Simulation summary

With DFT-r2SCAN, we obtain for PdIrTi2 (space group P4/mmm, tetragonal) an abs. cross section per particle volume (small sphere in water, 400–700 nm) of 13 μm²/μm³ and an abs. cross section per particle volume (small sphere in water, 700–1350 nm) of 4.5 μm²/μm³. Calculations on Al2Ni3B2 (space group Cmmm, orthorhombic) with DFT-r2SCAN yield an abs. cross section per particle volume (small sphere in water, 400–700 nm) of 17 μm²/μm³ and an abs. cross section per particle volume (small sphere in water, 700–1350 nm) of 8.2 μm²/μm³. Calculations on IrV2C (space group R3m, rhombohedral) with DFT-r2SCAN yield an abs. cross section per particle volume (small sphere in water, 400–700 nm) of 9.4 μm²/μm³ and an abs. cross section per particle volume (small sphere in water, 700–1350 nm) of 2.8 μm²/μm³. With DFT-r2SCAN, we obtain for Sn2AgCa (space group Cmcm, orthorhombic) an abs. cross section per particle volume (small sphere in water, 400–700 nm) of 17 μm²/μm³ and an abs. cross section per particle volume (small sphere in water, 700–1350 nm) of 6.0 μm²/μm³. With DFT-r2SCAN, we obtain for La4Cu2Au5 (space group P2/m) an abs. cross section per particle volume (small sphere in water, 400–700 nm) of 27 μm²/μm³ and an abs. cross section per particle volume (small sphere in water, 700–1350 nm) of 5.4 μm²/μm³. With DFT-r2SCAN, we obtain for ordered In0.25Ga0.75 (space group Fm-3m, cubic) an abs. cross section per particle volume (small sphere in water, 400–700 nm) of 1.7 μm²/μm³ and an abs. cross section per particle volume (small sphere in water, 700–1350 nm) of 0.57 μm²/μm³. Calculations on CuRh4Ti3 (space group R-3m, rhombohedral) with DFT-r2SCAN yield an abs. cross section per particle volume (small sphere in water, 400–700 nm) of 7.5 μm²/μm³ and an abs. cross section per particle volume (small sphere in water, 700–1350 nm) of 4.4 μm²/μm³. With DFT-r2SCAN, we obtain for Sr3MgPd8 (space group R3m) an abs. cross section per particle volume (small sphere in water, 400–700 nm) of 22 μm²/μm³ and an abs. cross section per particle volume (small sphere in water, 700–1350 nm) of 5.1 μm²/μm³.